Computed values

Formula & Case & Method & Interlayer binding energy Eb of the two sheets [J/m²] \\
\hline
tin sulfide (SnS2) & two-dimensional (2D) nanosheet, two layers, turned 180°, S over Sn & SevenNet-0+D3(BJ) (machine-learned potential) & 0.266 \\